When the reaction Si-H + CH3OH → Si-OCH3 + H2 of one molecule with one Si-H bond in hydrogenated amorphous silicon carbide (SiC:H) with 42% H (modelled as Si40C44H60) (at one 1.49 Å bond picked as typical, with the attacked Si bonded to 1 H and 3 C, and the leaving H to 1 Si, with the molecule beside it, before it reacts) is calculated with r²SCAN+rVV10 (remark: the glass is a bond-switching model), the Bader charge on the attacked Si atom is 2.76 e, the QTAIM charge of the leaving H atom is -0.67 e, the q_Bader(O of the molecule) is -1.19 e and the q_Bader(transferred H) is 0.61 e.
We ran HSE06 hybrid DFT on an N vacancy near the interface of Si2N2O on Si(001) (0.2 Å into the Si from interface 1, at a site bonded to 3 Si) (remark: one site in one model) and found that its total spin magnetic moment (q = -1) is 0.00 Bohr magnetons and its nearest Si–Si spacing across the vacancy for q = -1 is 2.57 Å.
We ran DFT (PBEsol) on wurtzite ZnO doped with Ce (4.17% of cation sites), charge-compensated by cation vacancies (4.17% of cation sites) (cell and ions relaxed to zero stress, one Zn₄₄Ce₂O₄₈ SQS cell, single ferroelectric domain) (remark: the same calculation in r2SCAN+rVV10 missed its lab check) and found that its d33 is 10.9 pm/V, its d31 is -5.9 pm/V, its d15 is -14.3 pm/V and its effective piezoelectric coefficient d33,f of a clamped film along c is 5.22 pm/V.
We ran ωB97M-V/SMD//B3LYP-D4 on aqueous Si-N bond scission in Si(NHSiH₃)₂(NH₂)-NHSiH₃ (a cluster representing silicon nitride) by H₃PO₄ in the presence of H₃O⁺ (3 extra explicit H2O, [preassociated etchant] = 1 M, associative mechanism) (remark: this method missed its lab check) and found that its electronic energy ΔE of the product complex referenced to the free reactants is -159.3 kJ mol⁻¹.
When the gas–solid reaction 1 MoF₆(g) + 21/2 SiH₂I₂(g) → 1 MoSi₂(s) + 3/2 SiF₄(g) + 7 SiHI₃(g) + 7 H₂(g) is calculated with CCSD(T) with measured sublimation enthalpies and rev-vdW-DF2's formation energy of the solid, the enthalpy of reaction at 298 K is -11.29 eV.
When a surface Zr atom (bonded to 6 O, and to O of the adsorbate; 1.1 Å below the adsorbate-free surface's top heavy atom) beside reacted acetylacetone (enol) (split into C5H7O2 (on Zr) and H (on O)) on monoclinic ZrO₂(001) hydroxylated to 7.5 bridged OH groups/nm² (θ = 0.93 nm⁻²) is calculated with HSE06 ΔSCF on r²SCAN+rVV10 geometries (remark: its lab check passed, but had no case like this; its calibration, in a metal, may not carry over; other products may be lower; less sure for a transition metal in a compound), the Zr 3d5/2 binding energy (referenced to the vacuum level of the adsorbate-free surface, calibrated to one measured line) is 187.04 eV.
When Pt dissolved in rhodium aluminide (#221) (chemical potentials bounded by the elemental phases or spontaneous vacancy formation, competing compounds not considered) is calculated with PBEsol on r²SCAN geometries (remark: the same calculation in r2SCAN missed its lab check; this route is in doubt), the Rh-rich equilibrium activation enthalpy of diffusion via V_Rh, with its most stable site as the zero of energy is 5.75 eV, the equilibrium activation energy Q for diffusion via Al vacancies in the Rh-rich limit, measured from its lowest-energy site is 2.68 eV, the equilibrium activation energy Q for diffusion via Rh vacancies in the Al-rich limit, measured from its lowest-energy site is 3.36 eV and the Al-rich equilibrium activation enthalpy of diffusion via V_Al, with its most stable site as the zero of energy is 8.02 eV.
When substitutional zirconium in cubic diamond (carbon) (charge -1, spin 1/2, about D2d symmetry, nucleus: C with 4 C at 1.53 to 1.57 Å, 2.96 Å from the atom with the most spin, mean of 8 alike) is calculated with PBEsol on HSE06 geometries, the isotropic HFCC for ¹³C is 9.17 MHz, the ¹³C anisotropic hyperfine parameter b (A∥ = a + 2b) is 0.37 MHz and the net unpaired spin inside the atomic Voronoi polyhedron is 0.010 electrons.
We ran RPBE on rescaled r²SCAN geometries on cleavage along a (111) plane doped with Te at Ir sites in iridium (#225) (Te areal density 3.91 nm⁻², i.e. 1 per 4 in-plane primitive cells, uncharged cell, interlayer spacing 2.22 Å at the cut) (remark: the same calculation in r2SCAN missed its lab check) and found that its change in relaxed work of separation per Te atom (bulk-to-surface segregation energy, negative if embrittling) is -2.99 eV and its relative shift of the relaxed separation work from the pure-crystal value is -44.1 %.
When Ta migration by the interstitial mechanism in TiC (Fm-3m) is calculated with r2SCAN meta-GGA (remark: not checked against measurements), the E_int − E_min, with E_int for the true interstitial and E_min for the lowest-energy form, on a host site is 2.75 eV.
When the CH₃CH(CH₃)NC(CH₂)NC(CH₂)CH₃* → CH₃C(CH₂)NC(CH₂)NC(CH₃)CH₃* + H* step on the (001) face of Al/Cu-terminated η2-CuAl, indexed with b < c < a is calculated with rev-vdW-DF2 (remark: not checked against measurements), the ΔE_rxn (species adsorbed separately) is 0.53 eV.
We ran HSE06 hybrid DFT on a substitutional yttrium impurity at the hafnium site next to a substitutional strontium impurity at the hafnium site in ordered Hf₀.₅Zr₀.₅O₂ (#7) (polar orthorhombic phase, Hf and Zr in alternate (001) planes, charge 0, spin 1/2, about C1 symmetry, nucleus: O with 2 Zr at 2.07 to 2.26 Å, 1 Hf at 2.15 Å and 1 O at 2.30 Å, 2.3 Å from the atom with the most spin) (remark: a lower, rearranged state exists) and found that its integrated p spin density inside the atomic PAW sphere is 0.221 electrons.